gaseous Mo(C4H6)(CO), name: (butadiene)(carbonyl)molybdenum | ωB97X-D3(BJ) | zero point energy (ZPE) 2.616 eV
gaseous ScI2, name: scandium diiodide | ωB97X-D3(BJ) | zero point energy (ZPE) 0.034 eV
gaseous V(OiPr)3⁻, quartet, anion of: triisopropoxovanadium | ωB97X-D3(BJ) | zero point energy (ZPE) 7.950 eV
gaseous SbHF⁻, singlet, anion of: fluorohydridoantimony | ωB97X-D3(BJ) | zero point energy (ZPE) 0.185 eV
gaseous MoO2Cl(OiPr), name: chloro(isopropoxo)dioxomolybdenum | ωB97X-D3(BJ) | zero point energy (ZPE) 2.926 eV
gaseous NbO, name: niobium monoxide | ωB97X-D3(BJ) | zero point energy (ZPE) 0.066 eV | harmonic wavenumber (ω<sub>e</sub>) 1060 1/cm
gaseous Zn(NEt2)2⁺, doublet, cation of: bis(diethylamido)zinc | ωB97X-D3(BJ) | zero point energy (ZPE) 7.557 eV
gaseous Hf(NMe2)2⁻, doublet, anion of: bis(dimethylamido)hafnium | ωB97X-D3(BJ) (remark: more diffuse functions might bind the anion more; the ion is at best metastable) | zero point energy (ZPE) 4.392 eV